First-principles data

[GGA-PBEsol] Hf3S5Se (R3), sheet, 2 layers: EA = 5.18 eV
[r2SCAN+D3(BJ)] ordered SnS1.5Se0.5 (#12), atomically thin sheet, 2 layers: EA = 5.20 eV
[PBE+D3(BJ)] rutile GeO2(001) slab (#136), 8.7 Å film: EA = 6.59 eV
[HSE06@PBE] hexagonal CdTe(10-10) slab, 4.0 Å film: EA = 3.45 eV [experimental value: CdTe (zinc blende, F-43m): electron affinity = 4.28 eV (300 K)]
[HSE06@PBE] w-AlN(10-10) slab, 16.2 Å film: EA = 2.54 eV [experimental value: AlN (wurtzite, P63mc): electron affinity = 1.9 eV (298 K)]
[HSE06@PBE] perovskite BaZrS3(100) slab, 7.1 Å film: EA = 3.89 eV
[GGA-PBE] HfSn2S4Se2, neutral missing Sn atom (next to 3 S and 3 Se) in a sheet, 27-atom cell (remark: doubtful): EA = 5.49 eV
[DFT-LDA] ordered Na0.5Li2.5P(11-20) slab (#156), 6.5 Å film: EA = 2.68 eV